{"compound": "HfZrO4", "space_group": "Pc", "system": "Rh on Hf's site, polar orthorhombic phase, Hf and Zr in alternate (001) planes, charge 0, spin 1/2, about C1 symmetry, nucleus: Rh with 6 O at 1.94 to 2.09 Å, part of the defect and with the most spin", "method": "PBEsol on HSE06 geometries", "site spin magnetisation (Voronoi-cell integration) [electrons]": 0.611}
{"compound": "HfO2", "space_group": "Pca21", "system": "Mg on Hf's site next to Si on Hf's site, charge -1, spin 1/2, about C1 symmetry, nucleus: Si with 6 O at 1.75 to 1.89 Å, part of the defect, 1.75 Å from the atom with the most spin", "method": "hybrid DFT (HSE06)", "remark": "this charge is never the stable one; the electron may be partly the host's own", "site spin magnetisation (Voronoi-cell integration) [electrons]": -0.013, "s contribution to the site's PAW-sphere spin magnetisation [electrons]": -0.004, "p-projected spin magnetization within the atom's PAW sphere [electrons]": -0.008, "d contribution to the site's PAW-sphere spin magnetisation [electrons]": -0.002}
{"compound": "sapphire (aluminium oxide)", "system": "Hf(Al)–C(Al) pair, charge +1, spin 1/2, about C3 symmetry, nucleus: Hf with 6 O at 1.99 to 2.08 Å, part of the defect, 3.09 Å from the atom with the most spin", "method": "hybrid DFT (HSE06)", "remark": "this charge is never the stable one", "site spin magnetisation (Voronoi-cell integration) [electrons]": 0.004, "d contribution to the site's PAW-sphere spin magnetisation [electrons]": 0.001}
{"compound": "α-quartz silicon dioxide", "space_group": "P3₂21", "system": "S(O)–B(Si) pair, charge 0, spin 1/2, about C1 symmetry, nucleus: Si with 3 O at 1.61 Å and 1 S at 2.09 Å, 2.09 Å from the atom with the most spin", "method": "DD-PBE0 on HSE06 geometries", "site spin magnetisation (Voronoi-cell integration) [electrons]": 0.010}
{"compound": "diamond cubic elemental silicon", "system": "pair made of a vanadium interstitial defect and a gold substitutional, charge +2, spin 1, about C2v symmetry, nucleus: Si with 4 Si at 2.34 to 2.35 Å, 4.8 Å from the atom with the most spin, mean of 2 alike", "method": "DD-PBE0 on HSE06 geometries", "site spin magnetisation (Voronoi-cell integration) [electrons]": 0.020}
{"compound": "quartz-type germanium oxide", "system": "Si(Ge)–Hf(Ge) pair, charge +1, spin 1/2, about C1 symmetry, nucleus: Si with 4 O at 1.59 to 1.69 Å, part of the defect, 1.69 Å from the atom with the most spin", "method": "PBEsol on HSE06 geometries", "remark": "HSE06, which gave the structure, may spread the hole too far", "site spin magnetisation (Voronoi-cell integration) [electrons]": -0.009}
{"compound": "wurtzite gallium nitride", "space_group": "No. 186", "system": "substitutional Tc impurity at the Ga site, charge +2, spin 1, about C3v symmetry, nucleus: Tc with 4 N at 1.90 to 1.92 Å, part of the defect and with the most spin", "method": "PBEsol on HSE06 geometries", "site spin magnetisation (Voronoi-cell integration) [electrons]": 1.288}
{"compound": "4H-carborundum", "space_group": "P6₃mc", "system": "V(Si)–S(C) pair, 4H polytype, charge +1, spin 3/2, on the hexagonal site of Si and the quasi-cubic site of C, about Cs symmetry, nucleus: Si with 4 C at 1.85 to 1.90 Å, 1.85 Å from the atom with the most spin, mean of 2 alike", "method": "r2SCAN on HSE06 geometries", "remark": "a state with opposed spins is lower; the ground state is unsure", "site spin magnetisation (Voronoi-cell integration) [electrons]": 0.008}
{"compound": "m-zirconium oxide", "system": "Os(Zr) defect, charge +1, spin 3/2, about C1 symmetry, nucleus: Zr with 7 O at 2.04 to 2.35 Å, 3.38 Å from the atom with the most spin", "method": "r2SCAN on HSE06 geometries", "site spin magnetisation (Voronoi-cell integration) [electrons]": 0.009}
{"compound": "rutile SnO2", "space_group": "P42/mnm", "system": "Ga on Sn's site next to Ta on Sn's site, charge +1, spin 1/2, about Cs symmetry, nucleus: Sn with 6 O at 2.06 to 2.07 Å, 4.66 Å from the atom with the most spin", "method": "DD-PBE0 on HSE06 geometries", "site spin magnetisation (Voronoi-cell integration) [electrons]": 0.000}
{"compound": "β-gallia", "system": "Ti(Ga)–C(O) pair, charge 0, spin 1/2, on the Ga site with 6 O at a mean 2.00 Å and the O site with 3 Ga at a mean 1.87 Å, about Cs symmetry, nucleus: C with 2 Ga at 1.89 Å and 1 Ti at 1.91 Å, part of the defect and with the most spin", "method": "r2SCAN on HSE06 geometries", "remark": "this charge is never the stable one", "site spin magnetisation (Voronoi-cell integration) [electrons]": 0.695}
{"compound": "disilicon dinitride oxide", "space_group": "Cmc2₁", "system": "C(N)–C(N) pair, charge 0, spin 1, about C1 symmetry, nucleus: C with 3 Si at 1.81 to 1.82 Å, part of the defect and with the most spin", "method": "r2SCAN on HSE06 geometries", "site spin magnetisation (Voronoi-cell integration) [electrons]": 0.831}
{"compound": "zinc blende gallium(III) phosphide", "space_group": "F-43m", "system": "S(P)–O(P) pair, charge +1, spin 1/2, about Cs symmetry, nucleus: Ga with 2 P at 2.37 Å and 1 S at 2.46 Å, with the most spin", "method": "PBEsol on HSE06 geometries", "remark": "this charge is never the stable one", "site spin magnetisation (Voronoi-cell integration) [electrons]": 0.352}
{"compound": "hexagonal lanthanum(III) oxide", "system": "Cr(La) defect, charge -2, spin 5/2, about C1 symmetry, nucleus: La with 7 O at 2.39 to 2.76 Å, 5.4 Å from the atom with the most spin", "method": "hybrid DFT (HSE06)", "remark": "this charge is never the stable one; the ground state is unsure", "site spin magnetisation (Voronoi-cell integration) [electrons]": 0.004, "d contribution to the site's PAW-sphere spin magnetisation [electrons]": 0.002, "atomic f spin population ρf (PAW sphere) [electrons]": 0.001}
{"compound": "wurtzite AlN", "space_group": "P63mc", "system": "Si on Al's site next to a vacancy of N, charge -1, spin 1/2, about Cs symmetry, nucleus: Si with 3 N at 1.83 to 1.87 Å, part of the defect, 2.78 Å from the atom with the most spin", "method": "DD-PBE0 on HSE06 geometries", "site spin magnetisation (Voronoi-cell integration) [electrons]": 0.077}
{"compound": "hafnium orthosilicate", "space_group": "I4₁/amd", "system": "Ti(Hf)–F(O) pair, charge 0, spin 1/2, about Cs symmetry, nucleus: Hf with 8 O at 2.11 to 2.27 Å, 3.57 Å from the atom with the most spin", "method": "DD-PBE0 on HSE06 geometries", "site spin magnetisation (Voronoi-cell integration) [electrons]": 0.003}
{"compound": "zinc blende gallium(III) arsenide", "space_group": "F-43m", "system": "S(As)–Ga(As) pair, charge +1, spin 1, about Cs symmetry, nucleus: Ga with 3 As at 2.43 to 2.47 Å and 1 Ga at 2.52 Å, 2.52 Å from the atom with the most spin, mean of 2 alike", "method": "DD-PBE0 on HSE06 geometries", "remark": "the ground state is unsure", "site spin magnetisation (Voronoi-cell integration) [electrons]": 0.168}
{"compound": "carbon", "space_group": "Fd-3m", "system": "W(C) defect, charge -1, spin 1/2, about D2d symmetry, nucleus: C with 4 C at 1.54 to 1.56 Å, 2.96 Å from the atom with the most spin, mean of 4 alike", "method": "r2SCAN on HSE06 geometries", "site spin magnetisation (Voronoi-cell integration) [electrons]": 0.004}
{"compound": "anatase titania", "system": "vanadium on the titanium site, charge 0, spin 1/2, about Cs symmetry, nucleus: V with 6 O at 1.77 to 2.08 Å, part of the defect and with the most spin", "method": "PBEsol on HSE06 geometries", "site spin magnetisation (Voronoi-cell integration) [electrons]": 0.793}
{"compound": "beta-trisilicon tetranitride", "space_group": "P6₃/m", "system": "Ti(Si)–Mg(Si) pair, charge -1, spin 1/2, about C1 symmetry, nucleus: Si with 4 N at 1.72 to 1.74 Å, 1.74 Å from the atom with the most spin, the higher in isotropic coupling's size of 2 such", "method": "DD-PBE0 on HSE06 geometries", "site spin magnetisation (Voronoi-cell integration) [electrons]": 0.003}